DFT results

In the lab, Y2S3 (P21/m) shows a band gap of 2.58 eV (monoclinic). HISS predicts that delta-Y2S3 (at the r²SCAN equilibrium geometry) has a calculated direct gap Eg^dir of 2.81 eV.

Experimentally, KAl3(SO4)2(OH)6 (R-3m) has a formation enthalpy of -5169.8 kJ/mol, or -2.0608 eV/atom (alunite, 298 K, synthetic, almost stoichiometric). HSE06+D3 predicts that KAl3(SO4)2(OH)6 (R-3m) has a ΔHf of -1.98 eV/atom.

vdW-DF3-opt2 gives RbSn2Br5 (I4/mcm) a ΔHf of -1.09 eV/atom.

optB88-vdW gives LuCd4O(BO3)3 (Cm) a ΔHf of -2.22 eV/atom.